[HSEsol+SOC] tetragonal Ti2Au2AlTl (P-4m2): lowest optical phonon frequency at Γ (imaginary shown as negative) = 84.96 cm^-1
[PET-OMAD-S (machine-learned potential)] tetragonal YSc2P3 (I4/mmm): lowest optical phonon frequency at Γ (imaginary shown as negative) = 103.8 cm^-1
[rev-vdW-DF2] tetragonal LiO2I (P42/ncm): lowest optical phonon frequency at Γ (imaginary shown as negative) = 72.37 cm^-1
[PET-OMat-S (machine-learned potential)] tetragonal LaRuCrSi2 (I-4m2): lowest optical phonon frequency at Γ (imaginary shown as negative) = 133.9 cm^-1
[PET-OMat-S (machine-learned potential)] orthorhombic La3Cu (Pnma): lowest optical phonon frequency at Γ (imaginary shown as negative) = 27.63 cm^-1
[MACE-MPA-0 (machine-learned potential)] rhombohedral CaZnCdWO6 (R3): lowest optical phonon frequency at Γ (imaginary shown as negative) = 74.82 cm^-1
[PET-OMat-S (machine-learned potential)] tetragonal Ta5AgIn4 (P4/mmm): lowest optical phonon frequency at Γ (imaginary shown as negative) = 33.54 cm^-1
[PET-OMat-S (machine-learned potential)] orthorhombic In5Au2SnSb (Imm2) (remark: doubtful: it relaxed to a cell whose proportions differ from the given one's by over 8%): lowest optical phonon frequency at Γ (imaginary shown as negative) = 35.63 cm^-1
[HSE06] tetragonal ScPt6Zn (P4/mmm): lowest optical phonon frequency at Γ (imaginary shown as negative) = 82.51 cm^-1
[PET-MAD-S 1.6 (machine-learned potential)] triclinic Sr2Te3 (P-1): lowest optical phonon frequency at Γ (imaginary shown as negative) = 55.41 cm^-1
[PET-OMat-S (machine-learned potential)] hexagonal Mn5Ru (P-62m): lowest optical phonon frequency at Γ (imaginary shown as negative) = 143.4 cm^-1
[PET-OMat-S (machine-learned potential)] monoclinic Ca5S4Se (C2/m): lowest optical phonon frequency at Γ (imaginary shown as negative) = 99.57 cm^-1